{"compound": "TaCuGa2", "space_group": "P4/mmm, #123", "system": "Nb replacing Ta, 1 out of 8", "method": "HSE06", "substitution energy [eV]": -0.50}
{"compound": "Co2ZnSi", "space_group": "Fm-3m, #225", "system": "Sb replacing Si, 1 out of 8", "method": "PBEsol", "lattice constant a [Å]": 5.606, "mean distance from the doped site to its 8 nearest neighbours [Å]": 2.499, "change in volume per atom [%]": 2.747}
{"compound": "TiNb2Ru6Al3", "space_group": "Immm, #71", "method": "r²SCAN", "lattice constant a [Å]": 4.328, "lattice constant b [Å]": 6.119, "lattice constant c [Å]": 12.98, "density [g/cm³]": 8.898, "mean distance to the nearest neighbour [Å]": 2.640, "shortest distance between two atoms [Å]": 2.634}
{"compound": "trigonal Se", "space_group": "P3121", "system": "Mn substituting for Se, 5.56% Mn", "method": "HSE06", "theoretical gap between filled and empty levels [eV]": 0.000, "net spin moment of the cell [μB]": 3, "largest spin moment on one atom [μB]": 3.987}
{"compound": "AgCu2PS4", "space_group": "Pmn2_1, #31", "method": "LDA", "theoretical band gap [eV]": 1.05}
{"compound": "AgAsO3", "space_group": "R-3", "system": "(11-20) surface, 9.8 Å film", "method": "PBEsol", "surface energy [J/m2]": 0.49}
{"compound": "GeSi3C", "space_group": "Cm, #8", "system": "neutral Ge vacancy (next to 3 C and 1 Si), pure-element reservoirs, 40-atom supercell", "method": "PBEsol", "defect formation energy [eV]": 3.23}
{"compound": "MgZr3C2", "space_group": "P6_3/mmc, #194", "system": "B replacing C, 1 out of 12", "method": "r²SCAN", "lattice constant a [Å]": 3.352, "lattice constant c [Å]": 21.36, "mean distance from the doped site to its 6 nearest neighbours [Å]": 2.373, "change in volume per atom [%]": 0.802}
{"compound": "AlNbO4 (aluminum niobate)", "space_group": "I4_1md, #109", "method": "PBEsol", "mean electron mass [m_e]": 1.63}
{"compound": "Sc3Pt2Sn3", "space_group": "P-62m, #189", "system": "(10-10)-oriented surface, 19.3-Å-thick slab", "method": "SOGGA", "remark": "doubtful: it includes the strain energy of another functional's geometry", "surface energy [J/m2]": 1.62}
{"compound": "Ag4HgGe2S7", "space_group": "Cc, #9", "method": "WC", "remark": "doubtful: it includes the strain energy of another functional's geometry", "energy of formation [eV/atom]": -0.23}
{"compound": "WTe2 (tungsten ditelluride)", "space_group": "Pmn2_1, #31", "system": "freestanding sheet, 1 ML", "method": "mBEEF", "density of states within about 0.2 eV of the Fermi level [states/eV per atom]": 0.142}
{"compound": "CdO (cadmium oxide)", "space_group": "P6_3/mmc, #194", "system": "(0001)-oriented surface, 4.7-Å-thick slab", "experimental value": "bulk CdO (rock salt, Fm-3m): smallest direct gap 2.3 eV", "method": "TASK", "theoretical smallest direct gap [eV]": 1.771}
{"compound": "ordered GeSe0.75Te0.25", "space_group": "P2_1/m, #11", "system": "freestanding sheet, 2L", "method": "LDA", "electron affinity [eV]": 3.81}
{"compound": "Ba2RuAlO6", "space_group": "R-3m", "method": "r²SCAN", "remark": "not the ground state", "lattice constant a [Å]": 5.691, "lattice constant c [Å]": 27.97}
{"compound": "NbPtAu", "space_group": "Cmcm", "system": "(001) surface, 4.6 Å film", "method": "r²SCAN", "density of states within about 0.2 eV of the Fermi level [states/eV per atom]": 0.863}
{"compound": "Nb3Se4", "space_group": "P6_3/m, #176", "method": "PBEsol", "density of states within about 0.4 eV of the Fermi level [states/eV per atom]": 0.414}
{"compound": "HfTi2C2N", "space_group": "I4mm, #107", "method": "PBEsol", "density of states within about 0.2 eV of the Fermi level [states/eV per atom]": 0.260, "shear modulus (Hill average) [GPa]": 203.3, "Young's modulus (Hill average) [GPa]": 485.5, "elastic constant C11 [GPa]": 517.4, "elastic constant C12 [GPa]": 147.8, "elastic constant C13 [GPa]": 113.7}
{"compound": "Au3Sb2", "space_group": "P-3m1", "system": "(10-11) surface, 9.5 Å film", "method": "PBEsol", "density of states within about 0.2 eV of the Fermi level [states/eV per atom]": 0.438}
{"compound": "Y5SnS4", "space_group": "I4/m, #87", "system": "(1 1 0)-oriented surface, 12.5-Å-thick slab", "method": "HSE06", "work function [eV]": 2.10}
{"compound": "Nb7S12", "space_group": "C2/m, #12", "system": "freestanding sheet, 1 ML", "method": "rev-vdW-DF2", "density of states within about 0.2 eV of the Fermi level [states/eV per atom]": 0.562}
{"compound": "Pt7Pd", "space_group": "Fm-3m", "system": "Au substituting for Pt (next to 12 Pt), 1 in 28", "method": "HSE06", "substitution energy [eV]": 0.39}
{"compound": "TiPt8", "space_group": "I4/mmm, #139", "method": "r2SCAN-L", "density of states within about 0.4 eV of the Fermi level [states/eV per atom]": 0.838}
{"compound": "Co3Zn", "space_group": "P4/mmm, #123", "method": "PET-OMat-S (machine-learned potential)", "lowest optical phonon at the zone centre (negative if imaginary) [cm⁻¹]": 139.9}